Within r2SCAN+rVV10, the reaction N2H4(g) → NH2* + NH2* (dissociative adsorption; NH2 goes to the Al atom and NH2 to the N atom) at two bonded surface atoms (bare Al and bare N) on clean AlN (10-10) (1.23 nm² surface cell) (remark: not checked against measurements) is found to have an E_ads before reaction (negative = bound) of -2.71 eV and a ΔE_rxn from the separated reactants to the product, at the most favourable site found of -3.23 eV. The reaction Si3H8(g) → Si3H7* + H* (dissociative adsorption) at two bonded surface atoms (bare Ge and bare Ge) on otherwise H-covered Ge(110) (1.36 nm² cell) was studied in HSE06-D3(BJ)//r2SCAN+rVV10 with a ωB97M-V cluster correction (remark: not checked against measurements), where its E_ads before reaction (negative = bound) equals -0.66 eV and its reaction energy ΔE, separated reactants → product equals -1.97 eV. The etch step SF4(g) → F (on 1 W) + SF3 (on 1 O) (SF4 breaking its S-F bond) on unmodified (001) face of monoclinic-phase WO3 (1.08 nm² surface cell) was studied in r2SCAN+rVV10 (remark: not checked against measurements), where its E_ads before reaction (negative = bound) equals -1.02 eV and its ΔE_rxn (separated reactants → product) equals -0.41 eV. The reaction Mg-O-H* + SiCl4 → Mg-O-SiCl3* + HCl (next cycle's ligand exchange; following O-H* + MgCp2 → O-Mg(C5H5)* + CpH and then O-Mg(C5H5)* + H2O → O-Mg(OH)* + CpH; the grafted Mg is bonded to two O and one OH of the surface) on α-cristobalite SiO2(101) surface with 4.9 single silanol groups/nm² (1.63 nm² supercell) was studied in HSE06-D3(BJ)//r2SCAN+rVV10 (remark: not checked against measurements; the starting surface has a lower form), where its adsorption energy E_ads of the reactant (negative = exothermic) equals -1.49 eV, its reaction energy from separated reactants to separated products equals -0.78 eV, its reaction energy from separated reactants to separated products at the most favorable site found equals -1.04 eV, its E(adsorbed products before desorption) − E(separated reactants) equals -1.25 eV and its E_des of the gas-phase product equals 0.47 eV. The etch step (*N)2(*NH)SiH + HCl(g) → (*N)2SiHCl···*NH2 (HCl adding across the Si-N back bond (to *NH)) on β-Si3N4 (0001) slab, Si-H coverage 6.0 nm⁻² and NH coverage 6.0 nm⁻² (1.50 nm² surface cell) was studied in HSE06-D3(BJ)//r2SCAN+rVV10 with a ωB97M-V cluster correction (remark: not checked against measurements), where its adsorption energy E_ads before reaction (negative = exothermic) equals -0.31 eV. The ligand transfer F* + B(CH3)3 → CH3* + BF(CH3)2, which hands CH3 to a top Zn atom (originally bonded to 5 F) on ZnF2(110) (1.65 nm² cell) was studied in r2SCAN+rVV10 (remark: not checked against measurements), where its E_ads before reaction (negative = bound) equals -0.87 eV, its reaction energy from the separated reactants to the separated products equals 0.63 eV, its energy of reaction from the isolated reactants to the adsorbed products, without desorption equals -0.23 eV and its desorption energy of the volatile product equals 0.86 eV. Within HSE06-D3(BJ)//r2SCAN+rVV10, the etch step *Y + *OH + HCl(g) → *Y-Cl + H2O(g) (HCl turning OH into H2O; once the site has reacted with 1 HCl) on adsorbate-free bixbyite Y2O3(111) (1.94 nm² surface cell) (remark: not checked against measurements) is found to have an adsorption energy E_ads before reaction (negative = exothermic) of -0.40 eV, a reaction energy from separated reactants to separated products of -0.53 eV, a ΔE_rxn from isolated reactants to adsorbed products (before desorption) of -1.13 eV and a desorption energy E_des of the volatile product of 0.60 eV. Within rev-vdW-DF2//r2SCAN+rVV10, the ligand transfer F* + HCOOH → HCOO* + HF, which hands HCOO to a top Al atom (originally bonded to 2 O and 2 F) on fluorinated α-Al2O3(0001) with 10.2 F/nm² (1.37 nm² surface cell) (remark: not checked against measurements; the starting site has a lower form) is found to have an E_ads before reaction (negative = bound) of -1.50 eV, a reaction energy from the separated reactants to the separated products of -0.22 eV, an energy of reaction from the isolated reactants to the adsorbed products, without desorption of -1.06 eV and a desorption energy of the volatile product of 0.84 eV. Within rev-vdW-DF2//r2SCAN+rVV10, the reaction Ga(CH3)3(g) → Ga(CH3)2* + CH3* (dissociative adsorption) at the two atoms of one dimer (bare Si and bare Si) on otherwise chlorine-covered, 2×1-reconstructed (001) surface of silicon (2.36 nm² supercell) (remark: not checked against measurements) is found to have an adsorption energy E_ads of the reactant (negative = exothermic) of -1.20 eV and a product energy relative to the isolated reactants of -2.93 eV. Within RPBE//r2SCAN+rVV10, the reaction O-H* + NiCp2 → O-Ni(C5H5)* + CpH (first ligand exchange) on hydroxylated m-HfO2(-111) (2.3 terminal OH nm⁻², 2.3 bridging OH nm⁻²) (1.31 nm² surface cell) (remark: not checked against measurements) is found to have an E_ads before reaction (negative = bound) of 0.35 eV, a reaction energy at the most stable site found, from separated reactants to separated products of 0.54 eV and an energy of reaction from isolated reactants to adsorbed products, before any product desorbs of 0.96 eV. The reaction S-H* + SiH3(NiPr2) → S-SiH3* + HNiPr2 (first ligand exchange) on zinc-blende ZnS(110) with 1 ML of H2S (one per surface Zn), one third dissociated to SH + H (1.22 nm² surface cell) was studied in RPBE//r2SCAN+rVV10 (remark: not checked against measurements; the reference surface relaxed to a lower form), where its E_ads before reaction (negative = bound) equals 0.39 eV, its reaction energy from separated reactants to separated products equals 0.81 eV, its reaction energy at the most stable site found, from separated reactants to separated products equals -0.37 eV, its energy of reaction from isolated reactants to adsorbed products, before any product desorbs equals 0.58 eV and its desorption energy of the gas-phase product equals 0.23 eV. Within r2SCAN+rVV10, the reaction GeH4(g) + NH2* → NH(GeH3)* + H2(g) (exchange with a surface group; the two bonds swap partners) at a surface Ga atom on otherwise hydrogen-covered GaN(0001) surface (0.75 ML H coverage, H on an adjacent Ga, 1.05 nm² surface cell) (remark: not checked against measurements; the surface rearranged as it relaxed) is found to have an E_ads before reaction (negative = bound) of -0.62 eV, a reaction energy from separated reactants to separated products of -0.05 eV, an energy of reaction from isolated reactants to adsorbed products, before any product desorbs of -0.29 eV and a desorption energy of the gas-phase product of 0.24 eV.